KTlIn₂Cl₈ (I4̄) / r2SCAN+rVV10 shifted to the HSE06 gap / refractive index at long wavelengths: 1.78 / electronic permittivity: 3.15 / refractive index at 589 nm: 1.81 / birefringence at long wavelengths: 0.010 / birefringence at 589 nm: 0.010 / Abbe number: 29
BaMn₃(PO₄)₃ (Imma) / r2SCAN+U / mean Bader charge (Ba): 1.69 e / mean Bader charge (Mn): 1.72 e / mean Bader charge (P): 3.86 e / mean Bader charge (O): -1.54 e
Mg14HfCu (Amm2) / r²SCAN / resistivity times mean free path along worst axis: 34.9 ×10⁻¹⁶ Ω m²
Zr3GeAs2 (Immm) / r²SCAN / electrons per atom (filled shells, Zr 4d): 3.0 / band centre from the Fermi level (filled shells, Zr 4d): -3.17 eV / electrons per atom (filled shells, Ge 4s): 1.4 / band centre from the Fermi level (filled shells, Ge 4s): -9.23 eV / electrons per atom (filled shells, Ge 4p): 3.1 / band centre from the Fermi level (filled shells, Ge 4p): -2.92 eV
ZrPdAgZn (F4̄3m) / r²SCAN / electrons per atom (filled shells, Zn 3d): 10 / band centre from the Fermi level (filled shells, Zn 3d): -7.24 eV
Sc₂Co₅P₃ (Cmc2₁) / r²SCAN / magnetisation: 0.28 T / spin polarisation at Fermi level: 31 %
half-Heusler LuAuPb / HSE06 / calculated band gap: 0.0 eV
Bi₄Se₃S₃ (Pmc2₁) / r2SCAN shifted to the HSE06 gap with spin–orbit coupling / calculated onset above band gap: 0.12 eV / onset of direct absorption at 10 per μm: 1.65 eV / direct absorption at 589 nm: 33 per μm / efficiency of an ideal solar cell 0.5 μm thick by direct absorption: 29.8 %
PdAu₁₅ (P6̄m2) / r²SCAN / colour CIELAB (L*): 80 / colour CIELAB (a*): 5 / colour CIELAB (b*): 6 / colour CIELAB (C*): 8
CaAu₂F₈ (Pnnm) / r2SCAN with spin–orbit coupling / valence spin splitting: 0.00 meV / valence spin splitting coefficient α: 0.00 eV Å / conduction spin splitting: 0.00 meV / conduction spin splitting coefficient α: 0.00 eV Å
KBeCrTe₃ (Cmcm) / r2SCAN+rVV10 / plasma frequency: 1.19 eV / rms Fermi velocity: 3.27 ×10⁵ m/s / resistivity times mean free path: 122 ×10⁻¹⁶ Ω m² / lowest plasma frequency: 0.19 eV / highest plasma frequency: 1.59 eV / resistivity times mean free path along best axis: 68.1 ×10⁻¹⁶ Ω m²
WFeB₃ (Cmcm) / r²SCAN / field gradient Vzz (W): 10.5 ×10²¹ V/m² / field gradient's asymmetry (W): 0.50 / field gradient Vzz (Fe): -5.19 ×10²¹ V/m² / field gradient's asymmetry (Fe): 0.47
Mg₃HfPt₂ (Pmc2₁) / r²SCAN / interband ε2 (3 eV): 9.5 / interband ε2 (5 eV): 6.8
KPbYBr₆ (P3̄1c) / r2SCAN+rVV10 shifted to the HSE06 gap / refractive index at 589 nm (across c): 1.95 / refractive index at 589 nm (along c): 1.89
Ca₃Ni₆GaB₂ (R3̄m) / r²SCAN / resistivity times mean free path along worst axis: 21.8 ×10⁻¹⁶ Ω m²
C₁₇H₁₇NO (P2₁) / r2SCAN+rVV10 / energy of formation: -0.1 eV/atom
La₂Pt₃AlSn₄ (P4̄m2), 119Sn Mössbauer effect / r²SCAN / mean isomer shift against CaSnO3 or SnO2: 1.62 mm/s
RaSi₂P₂ (P4₂mc) / r²SCAN / electrons per atom (filled shells, Si 3p): 2.6 / electrons per atom (filled shells, P 3p): 4.2 / band centre from the valence band top (filled shells, P 3p): -2.43 eV
LaRe₄GeSi (Amm2) / r²SCAN / mean Bader charge (La): 1.56 e / mean Bader charge (Re): -0.12 e / mean Bader charge (Ge): -0.70 e / mean Bader charge (Si): -0.39 e
AgAu4In (Cmmm) / r²SCAN / electrons per atom (filled shells, In 5p): 2.5 / band centre from the Fermi level (filled shells, In 5p): -4.04 eV
PdPtCuAl (Pmmm) / r²SCAN / field gradient Vzz (Pd): -8.41 ×10²¹ V/m² / field gradient's asymmetry (Pd): 0.57 / quadrupole coupling size (Pd): 134 MHz / highest NQR line (Pd): 38.1 MHz / field gradient Vzz (Cu): -3.11 ×10²¹ V/m² / field gradient's asymmetry (Cu): 0.24
InAsO₄ (Pnma) / HSE06 / calculated band gap: 4.0 eV
Li₂PaNpN₄ (I4̄m2) / r²SCAN / sizes of spin moments (with spin-orbit coupling, Np): 1.72 μB
Y₂MgRh₅Ge₂ (P4/mbm) / r²SCAN / unscreened plasma energy of free electrons: 3.44 eV / least unscreened plasma energy over polarisations: 2.04 eV / lowest plasmon: 12.97 eV / plasmonic quality −ε1/ε2 at 633 nm: 0.18 / sunlight absorbed by an opaque piece: 43 % / daylight through a 10 nm film: 32 %